RPBE + transition-state theory with a kT/h prefactor run on C DB with three Si nearest neighbours near the interface of SiO2/4H-SiC, polar faces, 0.8 Å into the 4H-SiC from interface 2, the C face, (000-1), of 4H-SiC against SiO2, total charge 0, reaction: C-F + H2O → C-OH + HF (remark: one path at one site in one model; an end point may not be fully relaxed; the reactants have a lower arrangement; not checked against measurements) finished: log10 of the ZPE-corrected forward rate constant in s⁻¹ at 125 °C = -39.0, log10 of the ZPE-corrected forward rate constant in s⁻¹ at 400 °C = -17.5
HISS + transition-state theory with a kT/h prefactor run on oxygen vacancy near the a-HfO2/a-InGa3Zn2O8 interface, 2.6 Å into the amorphous InGa3Zn2O8 from interface 2, total charge +1, reaction: H in the O vacancy → the vacancy + H on a nearby anion (remark: one path at one site in one model; not checked against measurements) finished: log10 of the ZPE-corrected forward rate constant in s⁻¹ at 125 °C = -8.1, log10 of the ZPE-corrected forward rate constant in s⁻¹ at 400 °C = 0.7
HSE06 + transition-state theory with a kT/h prefactor run on SiO2 on Si(001), model 2, Si dangling bond (backed by three Si, a model of the Pb1 centre) near the interface, 1.1 Å into the Si from interface 2, total charge -1, reaction: Si-H + H in a bond of the channel → bare Si + H2 (remark: one path at one site in one model; the bonds that change differ from those named; this method missed its lab check) finished: log10 of the ZPE-corrected forward rate constant in s⁻¹ at 125 °C = 5.8, log10 of the ZPE-corrected forward rate constant in s⁻¹ at 400 °C = 8.9, log10 of the backward rate constant in s⁻¹, including ZPE correction, at 125 °C = 5.3, log10 of the backward rate constant in s⁻¹, including ZPE correction, at 400 °C = 8.6
r2SCAN + transition-state theory with a kT/h prefactor run on oxygen vacancy near the a-Al2O3/a-SiO2 interface, 0.6 Å into the amorphous Al2O3 from interface 1, total charge +2, reaction: H in the O vacancy + H on a nearby anion → the vacancy + H2 (remark: one path at one site in one model; the H2 is bound to the site; not checked against measurements) finished: log10 of the ZPE-corrected forward rate constant in s⁻¹ at 125 °C = 3.0, log10 of the ZPE-corrected forward rate constant in s⁻¹ at 400 °C = 7.3
r2SCAN + transition-state theory with a kT/h prefactor run on a Ge dangling bond (backed by three Ge) near the interface of GeO2 on Ge(001), 1.5 Å into the Ge from interface 2, total charge 0, reaction: Ge-H → bare Ge + H on a nearby anion (remark: one path at one site in one model; not checked against measurements) finished: log10 of the ZPE-corrected forward rate constant in s⁻¹ at 125 °C = 5.8, log10 of the ZPE-corrected forward rate constant in s⁻¹ at 400 °C = 8.9
HISS + transition-state theory with a kT/h prefactor run on a regular Si-N bond near the interface of Si2N2O on Si(001), 2.2 Å into the amorphous Si2N2O from interface 1, total charge 0, reaction: Si-N + HF → Si-F + H-N (remark: one path at one site in one model; the bonds that change differ from those named; may include a change elsewhere in the stack; more than one step, with one saddle converged; not checked against measurements) finished: log10 of the ZPE-corrected forward rate constant in s⁻¹ at 125 °C = 5.8, log10 of the ZPE-corrected forward rate constant in s⁻¹ at 400 °C = 8.9, log10 of the backward rate constant in s⁻¹, including ZPE correction, at 125 °C = -19.7, log10 of the backward rate constant in s⁻¹, including ZPE correction, at 400 °C = -6.1
r2SCAN+rVV10 + transition-state theory with a kT/h prefactor run on a Si dangling bond (backed by two N and one O) near the interface of Si4O5N2 on Si(001), 1.9 Å into the amorphous Si4O5N2 from interface 1, total charge 0, reaction: Si• + HF → Si-F + H (remark: one path at one site in one model; the bonds that change differ from those named; the released atom ends up bonded, not free; may include a change elsewhere in the stack; not checked against measurements) finished: log10 of the ZPE-corrected forward rate constant in s⁻¹ at 125 °C = 2.6, log10 of the ZPE-corrected forward rate constant in s⁻¹ at 400 °C = 7.1
r2SCAN+rVV10 + transition-state theory with a kT/h prefactor run on N-Ga3 dangling bond near the polar GaN/SiO2 interfaces, 1.0 Å into the GaN from interface 2, the N face, (000-1), of GaN against SiO2, total charge 0, reaction: N• + H2 → N-H + H (remark: one path at one site in one model; the reactants have a lower arrangement; not checked against measurements) finished: log10 of the ZPE-corrected forward rate constant in s⁻¹ at 125 °C = 9.4, log10 of the ZPE-corrected forward rate constant in s⁻¹ at 400 °C = 11.1
HISS + transition-state theory with a kT/h prefactor run on oxygen vacancy near the a-ZrO2/a-Al2O3 interface, 1.8 Å into the amorphous ZrO2 from interface 1, total charge +1, reaction: H in the O vacancy → the vacancy + H on a nearby anion (remark: one path at one site in one model; an end point may not be fully relaxed; the path dips below its start; not checked against measurements) finished: log10 of the ZPE-corrected forward rate constant in s⁻¹ at 125 °C = -29.8, log10 of the ZPE-corrected forward rate constant in s⁻¹ at 400 °C = -12.1
r2SCAN + transition-state theory with a kT/h prefactor run on a regular O atom near the interface of amorphous SiO2 on amorphous InGaZnO4, 3.3 Å into the amorphous InGaZnO4 from interface 1, total charge +1, reaction: O-H → H on another O, sought towards the channel's middle (remark: one path at one site in one model; not checked against measurements) finished: log10 of the ZPE-corrected forward rate constant in s⁻¹ at 125 °C = 9.5, log10 of the ZPE-corrected forward rate constant in s⁻¹ at 400 °C = 11.1
r2SCAN + transition-state theory with a kT/h prefactor run on silicon dangling bond back-bonded to one silicon and two germanium atoms near the interface of HfO2/SiO2 on Si0.75Ge0.25(001) biaxially strained to match silicon, 0.6 Å into the Si0.75Ge0.25 from interface 4, the lower (001) face of Si0.75Ge0.25 against SiO2, total charge 0, reaction: Si-H + NH3 → Si-NH2 + H2 (remark: one path at one site in one model; the bonds that change differ from those named; an end point may not be fully relaxed; more than one step, with one saddle converged; not checked against measurements) finished: log10 of the ZPE-corrected forward rate constant in s⁻¹ at 125 °C = -0.1, log10 of the ZPE-corrected forward rate constant in s⁻¹ at 400 °C = 5.4
r2SCAN + transition-state theory with a kT/h prefactor run on oxygen vacancy (V_O) in the vicinity of the Al2O3/GaN(0001) interface, 1.1 Å into the amorphous Al2O3 from interface 1, the Ga face, (0001), of GaN against Al2O3, total charge 0, reaction: the O vacancy + H2 → 2 H on its cations (remark: one path at one site in one model; not checked against measurements) finished: log10 of the ZPE-corrected forward rate constant in s⁻¹ at 125 °C = 8.0, log10 of the ZPE-corrected forward rate constant in s⁻¹ at 400 °C = 10.3, log10 of the backward rate constant in s⁻¹, including ZPE correction, at 125 °C = -10.3, log10 of the backward rate constant in s⁻¹, including ZPE correction, at 400 °C = -0.6